Calculated properties

With DFT-PBEsol, we obtain for randomly placed Si atoms on Mo sites in MoSi2 (space group I4/mmm) (3.2 per 100 lattice sites, or 10% of the Mo sites) an RMS atomic displacement from lattice sites of 0.10 Å and a largest principal strain against the perfect crystal at equal volume (in any cell, uncertain by up to 2 points) of 0.6 %.